Computed values

We ran RPBE//rev-vdW-DF2 on Mo((CH3)3CNH)((CH3)3CN)(NH3) adsorbed on Mo/N-terminated β-Mo2N(001) (remark: the same calculation in rev-vdW-DF2 missed its lab check; the program warned about an electronic state) and found that its formation energy referenced to solid Mo and gas-phase CH₄, NH₃ and H₂ is 6.72 eV.
We ran optB88-vdW//rev-vdW-DF2 on cyclo[CH(Si)CHCHCHCH]/TiSi(210) (Si termination, b < c < a) (remark: the same calculation in rev-vdW-DF2 missed its lab check) and found that its formation energy relative to SiH₄(g), CH₄(g) and H₂(g) is 5.37 eV.
We ran DFT-r2SCAN on a neutral Mo monovacancy in MoSi₂ (space group I4/mmm) (remark: not checked against measurements; may not be converged with the cell's size) and found that its formation energy referenced to bulk Mo is 3.99 eV.
We ran r2SCAN+rVV10//rev-vdW-DF2 on CH₃CHCHC on (010)-oriented ScSi with a mixed Sc/Si terminating layer (crystal axes chosen so that c < a < b) (remark: the same calculation in rev-vdW-DF2 missed its lab check; the program warned about an electronic state) and found that its formation energy with CH₄(g) and H₂(g) as reference states is 4.25 eV.
When CHNC adsorbed on Ni-terminated δ-Ni₂Si(100) (axes b < a < c) is calculated with RPBE//rev-vdW-DF2 (remark: the same calculation in rev-vdW-DF2 missed its lab check), the formation energy relative to CH₄(g), NH₃(g) and H₂(g) is 4.84 eV.
When Al(CH3) adsorbed on Ni(111) is calculated with RPBE//rev-vdW-DF2 (remark: the same calculation in rev-vdW-DF2 missed its lab check), the E_form (ref. Al(s), CH₄(g), H₂(g)) is -0.53 eV.
We ran rev-vdW-DF2 on atomic Al adsorbed on Al-terminated θ-CuAl2(001) (remark: this method missed its lab check) and found that its formation energy relative to Al(s) is 0.06 eV.
When NH adsorbed on Ir(111) precovered with 5.8 NH per nm² (1.03 nm² cell) is calculated with optB88-vdW//rev-vdW-DF2 (remark: the same calculation in rev-vdW-DF2 missed its lab check on clean surfaces), the formation energy with NH₃(g) and H₂(g) as reference states is 0.71 eV and the ΔE_ads relative to the clean surface (positive = weaker adsorption) is 0.90 eV.
When a-In-Ga-Zn-O (In:Ga:Zn = 2:3:1) containing an O_i defect (at a site where it rests at charge 0 as a peroxide ion, with O bonded to Ga at 2.06 Å, Ga at 2.24 Å, In at 2.28 Å, and O bonded to In at 2.19 Å, In at 2.45 Å, Fermi level at the conduction band minimum, against ½O2) is calculated with DFT-r2SCAN (remark: a learned potential made the glass; not checked against measurements, and a related check on crystals missed; a single hole may be bound too weakly; one site in one model), the charged-state formation energy (q = -1) is -0.21 eV.
When Co(tmeda)Cl adsorbed on Co/Si-terminated CoSi(100) (tmeda: tetramethylethylenediamine) is calculated with r2SCAN+rVV10//rev-vdW-DF2 (remark: the same calculation in rev-vdW-DF2 missed its lab check; the slab's lower magnetic state isn't used), the formation energy referenced to solid Co and gas-phase CH₄, NH₃, HCl and H₂ is 3.35 eV.
When the Cl_O defect in a-In-Ga-Zn-O with a cation ratio of In:Ga:Zn = 1:1:2 (O site with bond lengths of 1.97, 2.07 Å (O–Zn) and 2.13, 2.29 Å (O–In) before defect formation, εF at the CBM, μ = ½E(Cl₂) and ½E(O₂)) is calculated with HSE06 (relaxed in HSE06) (remark: a learned potential made the glass; not checked against measurements; one site in one model), the charged-state formation energy (q = +1) is 1.73 eV.
When surface-bound CH₂CCHCCH₂ on PtSi (011) in the b < a < c axis setting, Si-terminated is calculated with r2SCAN+rVV10//rev-vdW-DF2 (remark: the same calculation in rev-vdW-DF2 missed its lab check), the formation energy with CH₄(g) and H₂(g) as reference states is 6.01 eV.